Calculations on AgCu4(AsO4)3 (C2/c) with r2SCAN+U yield a mean Bader charge on silver atoms of 0.73 e, a mean Bader charge on copper atoms of 1.30 e, a mean Bader charge on arsenic atoms of 2.82 e and a mean Bader charge on oxygen atoms of -1.20 e.
With r²SCAN, we obtain for V2CeNa3Se6 (C2/m, no. 12) an E_f of -1.41 eV per atom.
Calculations on 27R-SiC (R3m) with r2SCAN + spin-orbit coupling yield a spin-orbit-induced spin splitting in the valence band of 0.00 meV and a SOC-induced conduction-band spin splitting of 0.00 meV.
Calculations on C6H4N2O5 (P212121, no. 19) with r2SCAN+rVV10 yield a C 2p orbital occupancy per atom of 2.5, a centre of gravity of the occupied C 2p states with respect to the top of the valence band of -5.31 eV, a H 1s orbital occupancy per atom of 0.6, a centre of gravity of the occupied H 1s states with respect to the top of the valence band of -6.32 eV, an O 2p orbital occupancy per atom of 4.5 and a centre of gravity of the occupied O 2p states with respect to the top of the valence band of -3.30 eV.
Calculations on CoFe2V (F-43m, no. 216) with HSE06 yield a theoretical energy gap of 0.00 eV.
Calculations on Yb2C3 (I-43d) with r²SCAN yield an interband imaginary permittivity ε″ at 3 eV of 1.9 and an interband imaginary permittivity ε″ at 5 eV of 6.2.
Calculations on ZrPt2Al4 (Pnma) with r²SCAN yield an intraband plasma frequency of 3.43 eV, a Fermi velocity v_F (rms) of 4.23 ×10⁵ m/s, a ρ·λ of 19.2 ×10⁻¹⁶ Ω m², a minimum plasma frequency of 1.62 eV, a ħω_p (max) of 5.19 eV and a figure of merit ρλ along the optimal transport axis of 9.12 ×10⁻¹⁶ Ω m².
With r2SCAN+U, we obtain for NiSrF4 (I4/mcm, no. 140) an E_f of -3.17 eV per atom.
With r2SCAN+rVV10, we obtain for C12H12O3S (P-1, no. 2) an avg. Bader vol. (C) of 9.6 Å3, an avg. Bader vol. (H) of 6.1 Å3, an avg. Bader vol. (O) of 16.4 Å3 and an avg. Bader vol. (S) of 27.2 Å3.
With r²SCAN, we obtain for Zn3PdBa2Ge4 (P-4m2, no. 115) an E_f of -0.47 eV per atom.
With r²SCAN, we obtain for Zn2SrNa2S4 (C2/m, no. 12) an avg. Bader vol. (Na) of 10.2 Å3, an avg. Bader vol. (Sr) of 17.9 Å3, an avg. Bader vol. (Zn) of 13.9 Å3 and an avg. Bader vol. (S) of 34.8 Å3.
With r²SCAN, we obtain for NiScBN (P4/nmm, no. 129) a volume per atom of 10.0 Å3/atom.
Calculations on IrCr2N (R3m, no. 160) with r²SCAN yield a bulk modulus K of 230 GPa.
With r2SCAN+rVV10, we obtain for C9H10NO12Tb (P-1, no. 2) an elastic constant C11 of 94.4 GPa, an elastic constant C12 of 13.6 GPa, an elastic constant C13 of 21.4 GPa, an elastic constant C22 of 28.1 GPa, an elastic constant C23 of 26.0 GPa and an elastic constant C33 of 54.1 GPa.
Calculations on C12H15ClO3S (C2, no. 5) with r2SCAN+rVV10 yield a distance between the nearest carbon and hydrogen atoms of 1.08 angstrom, a first-neighbor distance r(C–C) of 1.39 angstrom, a distance between the nearest carbon and oxygen atoms of 1.41 angstrom, a distance between the nearest oxygen and sulfur atoms of 1.49 angstrom and a distance between the nearest carbon and chlorine atoms of 1.80 angstrom.
With r²SCAN, we obtain for CeIrH3 (Cmcm) a real permittivity ε′ at 633 nm of 8.0 and a dielectric loss factor ε″ at 633 nm wavelength of 9.6.
With r²SCAN, we obtain for alpha-WP2 a mean Bader charge on tungsten atoms of 1.04 e and a mean Bader charge on phosphorus atoms of -0.52 e.
With r²SCAN, we obtain for Ga2Zn2Au7 (Imm2, no. 44) a volume per atom of 16.8 Å3/atom.
Calculations on KTlV2Br8 (R-3) with r2SCAN+U+rVV10 yield a ΔE to next VB (same spin) of 0.00 eV.
Calculations on BaSmCuO5B (P4bm, no. 100) with r²SCAN (remark: 4f levels left out) yield an energy above the convex hull of 0.0 meV atom⁻¹, a density of 6.54 g/cm³ and a net magnetisation without the 4f contribution of 0.00 μB per formula unit.
With r²SCAN, we obtain for Y2Ga3Ge (Pmm2) a real permittivity ε′ at 633 nm of 3.5 and a dielectric loss factor ε″ at 633 nm wavelength of 32.
Calculations on Al5PtNiSr (Imm2, no. 44) with r²SCAN yield a CIELAB lightness L* of 77, a redness (a*) of 3, a yellowness (b*) of -1 and a metric chroma C*_ab of 3.
With r²SCAN, we obtain for GaZnAgS3 (Cm, no. 8) a Ga 4p orbital occupancy per atom of 1.7, a S 3p orbital occupancy per atom of 4.9 and a centre of gravity of the occupied S 3p states with respect to the top of the valence band of -3.44 eV.
With r²SCAN, we obtain for Hf2Ni9Ge (P4/mmm) an E_f of -0.40 eV per atom.